[r2SCAN shifted to the HSE06 gap] CuTeF6 [P-1, No. 2]: lowest photon energy with direct absorption coefficient α_dir ≥ 1 μm⁻¹ = 2.99 eV, theoretical offset of the absorption onset above the band gap = 0.33 eV, lowest photon energy with direct absorption coefficient α_dir ≥ 10 μm⁻¹ = 3.03 eV, direct contribution to the absorption coefficient at 589 nm = 0.00 per μm, ideal solar cell efficiency for a 0.5 μm thick absorber with direct absorption only = 4.1 %
[r²SCAN] Ba5ZnAl5 [P-6m2]: compression modulus = 27 GPa
[r²SCAN] LaMg5Ga2 [Immm, No. 71]: reflectance at 450 nm = 65 %, reflectance at 550 nm = 65 %, reflectance at 633 nm = 62 %, reflectance at 650 nm = 63 %
[r²SCAN] ordered Rh2ZnIn0.5Ga0.5 [P4/mmm, No. 123]: zz component of the Rh electric-field-gradient tensor in its principal axis system = -0.61 ×10²¹ V/m², quadrupole asymmetry parameter for rhodium = 0.39, zz component of the In electric-field-gradient tensor in its principal axis system = -0.10 ×10²¹ V/m², quadrupole asymmetry parameter for indium = 0.00, modulus of the indium nuclear quadrupole coupling e²Qq/h = 1.78 MHz, highest zero-field quadrupole resonance frequency of the In nuclei = 0.297 MHz
[r²SCAN] MgZn4Ga4 [I4/mmm, No. 139]: Re(ε) at 633 nm = -34, imaginary part of the dielectric constant at a wavelength of 633 nm = 29
[r²SCAN] ZrCuAg2 [Pmm2, No. 25]: bare intraband plasma frequency ħω_p = 4.38 eV, smallest principal Drude plasma energy ħω_p = 3.02 eV, position of the lowest plasmon resonance = 10.62 eV, plasmonic quality factor −ε1/ε2 at 633 nm = 0.74, solar absorptance of an opaque sample = 32 %, fraction of daylight transmitted by a 10-nm-thick film = 31 %
[r²SCAN] Sc3Co2Ge7 [Cmmm]: mean Bader effective charge QB of Sc = 1.56 e, mean Bader effective charge QB of Co = -0.60 e, mean Bader effective charge QB of Ge = -0.50 e
[r²SCAN] BaMgBe2(BO3)2F2 [P-3c1, No. 165]: mh (∥ ab) = 2.7 m0, hole effective mass along the c axis = 8.5 m0